DFT results

[optB88-vdW] hcp Au (space group P6_3/mmc), +0.5% biaxial strain in the (11-20) plane: lowest q = 0 optical phonon frequency ν_opt (minus sign if imaginary) = 35.11 cm^-1
[DFT-LDA] MoSTe (space group R3m), -3% biaxial strain in the (0001) plane: atomic volume = 20 Å³ per atom
[MACE-MPA-0 (machine-learned potential)] Pb2CuO2Br (space group R-3m): elastic stiffness constant C44 = 12.27 GPa, isotropic Poisson ratio (VRH) = 0.398, longitudinal sound speed in the polycrystalline material = 3.185 km s⁻¹, polycrystalline transverse sound velocity = 1.311 km s⁻¹, Debye temperature derived from elastic moduli = 154.5 K
[GGA-PBEsol] Sc3InAlN5 (space group R3m), +1% biaxial strain in the (0001) plane: electron effective mass = 0.38 m_0
[PET-MAD-S 1.6 (machine-learned potential)] Cu2C (space group Pnnm) (remark: doubtful: it relaxed to a cell whose proportions differ from the given one's by over 8%): bulk modulus B0 = 168 GPa
[HSE06 hybrid DFT] ordered Si0.5Ge0.5 (space group P3m1), +2% uniaxial strain along [0001]: computed smallest valence-to-conduction band gap at the same k-point = 1.562 eV
[PBE+D3(BJ)] ordered CaTe0.5Se0.5 (space group P4mm), P4mm order with 33% unlike pairs: atomic volume = 28 Å³ per atom
[rSCAN] TaGe (space group Cmmm): atomic volume = 19 Å³ per atom